DFT results

1. orthorhombic TaNbRu5Pt (space group Pmm2), -2% biaxial strain parallel to (001): PBE electronic density of states near the Fermi level (within about 0.2 eV) 0.997 states/eV per atom, energy relative to the unstrained structure 16.75 meV/atom, avg. in-plane stress (+ = tension) -8.517 GPa
2. FeNi7 (space group C2/m): PBE electronic density of states near the Fermi level (within about 0.2 eV) 1.191 states/eV per atom, spin polarization P close to the Fermi level -73.17 %, largest atomic spin magnetic moment 2.937 μB
3. rhombohedral HfNbO4 (space group R-3m), -3% biaxial strain parallel to (0001): PBEsol electronic density of states near the Fermi level (within about 0.2 eV) 0.747 states/eV per atom, energy relative to the unstrained structure 17.10 meV/atom, avg. in-plane stress (+ = tension) -9.969 GPa
4. orthorhombic TaNbCN (space group Pmm2), constrained to the TaWCN lattice: PBE electronic density of states near the Fermi level (within about 0.2 eV) 0.514 states/eV per atom, mean carrier speed at the Fermi energy 3.865 10⁵ m/s
5. WCrP4 (space group Cm), on the lattice of WReP4: r²SCAN electronic density of states near the Fermi level (within about 0.2 eV) 0.181 states/eV per atom
6. hexagonal diamond Sn (space group P6_3/mmc): PBE electronic density of states near the Fermi level (within about 0.2 eV) 0.055 states/eV per atom
7. orthorhombic RhCu (space group Pmma), +2.4% strain along [010], no Poisson relaxation: PBE electronic density of states near the Fermi level (within about 0.2 eV) 1.241 states/eV per atom, mean carrier speed at the Fermi energy 2.612 10⁵ m/s, spin polarization P close to the Fermi level -18.37 %, largest atomic spin magnetic moment 0.710 μB
8. orthorhombic NbTi3Si2Ge2 (space group Pmmm): rSCAN electronic density of states near the Fermi level (within about 0.2 eV) 0.540 states/eV per atom
9. orthorhombic Mo3B (space group Cmcm): PBE electronic density of states near the Fermi level (within about 0.2 eV) 0.669 states/eV per atom
10. Mn3NiN (space group Pm-3m), +0.75% uniaxial strain along [001]: PBE electronic density of states near the Fermi level (within about 0.2 eV) 0.973 states/eV per atom, spin polarization P close to the Fermi level -1.80 %, largest atomic spin magnetic moment 2.299 μB
11. tetragonal Cu2ZnSnO4 (space group P4mm): revPBE+D3(BJ) electronic density of states near the Fermi level (within about 0.2 eV) 0.267 states/eV per atom
12. tetragonal Fe2Co3Ag3 (space group P4mm), uniaxially strained by +1.5% along [001]: PBEsol electronic density of states near the Fermi level (within about 0.2 eV) 0.785 states/eV per atom, largest atomic spin magnetic moment 2.828 μB
13. cubic CrFeCoSi (space group F-43m), under 20 GPa pressure: LDA electronic density of states near the Fermi level (within about 0.2 eV) 0.960 states/eV per atom, mean carrier speed at the Fermi energy 1.636 10⁵ m/s, spin polarization P close to the Fermi level -44.86 %, largest atomic spin magnetic moment 1.480 μB
14. ordered Ta0.75Nb0.25S2, two-dimensional crystal: r²SCAN electronic density of states near the Fermi level (within about 0.2 eV) 0.587 states/eV per atom
15. orthorhombic ordered Sn0.3Ge0.3Si0.4 (space group Imm2), under biaxial strain of +1.5% in the (001) plane, other dimensions fixed: PBEsol electronic density of states near the Fermi level (within about 0.2 eV) 0.072 states/eV per atom, energy relative to the unstrained structure 5.071 meV/atom, avg. in-plane stress (+ = tension) 2.055 GPa
16. rhombohedral Co2AgCu2 (space group R-3m), +1.2% biaxial strain parallel to (0001): PW91 electronic density of states near the Fermi level (within about 0.2 eV) 0.571 states/eV per atom, spin polarization P close to the Fermi level -47.89 %, largest atomic spin magnetic moment 1.700 μB
17. B2 RhAl (space group Pm-3m), at 2.5 GPa: r²SCAN electronic density of states near the Fermi level (within about 0.2 eV) 0.247 states/eV per atom, mean carrier speed at the Fermi energy 6.101 10⁵ m/s
18. hexagonal EuIn2As2 (space group P6_3/mmc), uniaxially strained by +2% along [1-100]: PBE+D3(BJ)+U (remark: doubtful) electronic density of states near the Fermi level (within about 0.2 eV) 0.011 states/eV per atom
19. rhombohedral GeHfCSn (space group R3m): LDA electronic density of states near the Fermi level (within about 0.2 eV) 0.380 states/eV per atom
20. B2 HfCo (space group Pm-3m): PW91 electronic density of states near the Fermi level (within about 0.2 eV) 0.868 states/eV per atom, mean carrier speed at the Fermi energy 3.735 10⁵ m/s, spin polarization P close to the Fermi level 1.61 %, largest atomic spin magnetic moment 0.872 μB
21. trigonal In2CeAs2 (space group P-3m1): r²SCAN (remark: doubtful) electronic density of states near the Fermi level (within about 0.2 eV) 1.505 states/eV per atom
22. Mn4NiZn5 (space group Cmmm): PBE electronic density of states near the Fermi level (within about 0.2 eV) 0.577 states/eV per atom, spin polarization P close to the Fermi level -56.42 %, largest atomic spin magnetic moment 2.731 μB
23. cubic AgCuCoSn (space group F-43m): r²SCAN electronic density of states near the Fermi level (within about 0.2 eV) 0.290 states/eV per atom, mean carrier speed at the Fermi energy 7.904 10⁵ m/s, spin polarization P close to the Fermi level -13.72 %, largest atomic spin magnetic moment 1.651 μB
24. rhombohedral TaAl (space group R-3m): PBEsol electronic density of states near the Fermi level (within about 0.2 eV) 0.636 states/eV per atom
25. orthorhombic Hf2WRuN4 (space group Pmmm): LDA electronic density of states near the Fermi level (within about 0.2 eV) 0.560 states/eV per atom
26. rhombohedral TiHfCN (space group R3m): TPSS electronic density of states near the Fermi level (within about 0.2 eV) 0.289 states/eV per atom, mean carrier speed at the Fermi energy 6.750 10⁵ m/s
27. Ti2Ta2NbIr5 (space group P4/mmm): PBE electronic density of states near the Fermi level (within about 0.2 eV) 0.783 states/eV per atom
28. Ti4CdSnC2 (space group P-6m2), +2.4% biaxial strain in the (0001) plane: PBE electronic density of states near the Fermi level (within about 0.2 eV) 0.425 states/eV per atom
29. tetragonal SrLaFe2O6 (space group P4/mmm), without spin polarization: PBEsol electronic density of states near the Fermi level (within about 0.2 eV) 1.417 states/eV per atom
30. cubic Ru7Co (space group Im-3m): LDA (VWN) (remark: doubtful) electronic density of states near the Fermi level (within about 0.2 eV) 2.242 states/eV per atom
31. rhombohedral NiAl3 (space group R-3m): r²SCAN electronic density of states near the Fermi level (within about 0.2 eV) 0.262 states/eV per atom, mean carrier speed at the Fermi energy 7.534 10⁵ m/s
32. hexagonal TiN (space group P6_3/mmc), constrained to the ZrN lattice: PBEsol electronic density of states near the Fermi level (within about 0.2 eV) 0.481 states/eV per atom, C11 138.9 GPa, C12 142.3 GPa, C13 -30.41 GPa, C33 342.6 GPa, C44 -5.29 GPa